At the r2SCAN level, LaIrAu [P-6m2, No. 187] shows a density of 12.48 g/cm³, a mean distance to the nearest neighbour of 2.831 Å, a lattice constant a of 4.514 Å, a lattice constant c of 3.980 Å and a mean distance from the Au site to its 3 nearest neighbours of 2.606 Å.

At the HSE06 level, HfZrMoAu [P4mm, No. 99] shows a volume of 19 Å³ per atom.

At the WC level, L21 MnPd2In ((001) in-plane biaxial strain of +0.75%) shows a magnetic moment of 1.1 μB per atom.

According to r2SCAN, ScNbV4 [F-43m, No. 216] has a formation energy of 0.1 eV per atom.

At the optB86b-vdW level, TaNbO2Br4I2 [Cm] shows a calculated smallest direct gap of 0.995 eV.

At the PBEsol level, Mn2FePt9 [P-3m1, No. 164] shows a lowest optical phonon at the zone centre (negative if imaginary) of 76.24 cm⁻¹.

According to PBEsol, Lu2Sc2InN5 [R3m, No. 160] has a volume of 12 Å³ per atom.

According to HSE03, SnTe [P63/mmc, No. 194] has a density of states within about 0.4 eV of the Fermi level of 0.175 states/eV per atom.

According to PBEsol, cubic BaF2 [Fm-3m, No. 225] has a lowest optical phonon at the zone centre (negative if imaginary) of 182.1 cm⁻¹, a mean lattice thermal conductivity at 300 K of 6.872 W/(m K) and a mean lattice thermal conductivity at 300 K with a single isotope of each element of 6.888 W/(m K). Experimentally, it has a thermal conductivity of 0.11 W/(cm K) (fluorite, single crystal, 323 K).

According to HSE06, Ta3TiRh2 [P4mm] has a volume of 16 Å³ per atom.

At the PET-OMat-S+D3(BJ) (machine-learned potential) level, BiInSb2S6 [Cm] (at 8 GPa) (remark: without LO-TO splitting) shows a highest zone-center phonon of 315 cm⁻¹.

According to r2SCAN, La6Cu2SiGeSe14 [P3] (-2.4% uniaxial strain along [1-100]) has an energy relative to the unstrained cell of 3.640 meV/atom and a uniaxial stress, positive in tension of -1.880 GPa.

According to PBEsol, CsK3AuCl3 [Pm-3m, No. 221] ((111) in-plane biaxial strain of -1.5%) has an energy relative to the unstrained cell of 0.983 meV/atom and a mean in-plane stress, positive in tension of -0.300 GPa.

At the MACE-MPA-0+D3(BJ) (machine-learned potential) level, BeZn3O4 [P-4m2] shows a formation energy of -1.8 eV per atom.

According to r2SCAN+D3(BJ), WSTe [R3m] (-1% biaxial strain in the (0001) plane) has a lowest optical phonon at the zone centre (negative if imaginary) of 20.86 cm⁻¹.

According to r2SCAN, Al2CO [I-42d, No. 122] has a calculated smallest direct gap of 2.743 eV.